Simulation summary

Crystal; Space group; System; Functional; V/N [Å³ per atom]
NbOCl2Br; C2/m; under 4 GPa; PET-OMat-S+D3(BJ) (machine-learned potential); 20.9